Simulation summary

compound; symmetry; case; method; remark; work function [eV]
BeOsSi; No. 107; (110) surface plane, 10.5-Å-thick slab; TPSS; -; 4.53
Sr2PdNiAs4; No. 38; (010) surface plane, 11.1-Å-thick slab; HSE06; -; 3.58
CaCuP2; -; (100) film, about 10 Å thick (on the ordered crystal's own axes), with Y for the outermost Ca; r2SCAN; -; 4.36
RhNiZn2; No. 225; (110) surface plane, 6.2-Å-thick slab; PBEsol; -; 4.84
TiNi4P2; No. 136; (001) surface plane, 3.5-Å-thick slab; SOGGA; -; 4.76
Pt3Ni5; No. 123; (110) surface plane, 3.8-Å-thick slab; HSE06; -; 5.05
Ti2SiAsTe2; No. 115; two-dimensional crystal, 3-layer; r2SCAN+D3(BJ); doubtful; 4.79
Ba6Pd2Zn; No. 162; (11-20) surface plane, 15.7-Å-thick slab; PBEsol; -; 2.29
Sc3NiCu2; No. 65; (010) surface plane, 20.2-Å-thick slab; PBEsol; -; 3.52
HfCoSi; No. 62; (010) surface plane, 5.7-Å-thick slab; r2SCAN+rVV10; -; 4.46
Ca2Pd2In3; -; slab model of the (110) surface, ca. 8 Å thick, in the ordered crystal's own setting; LDA; -; 3.45
Ag4Cu; No. 123; (101) surface plane, 8.4-Å-thick slab; HSE06; doubtful; 4.15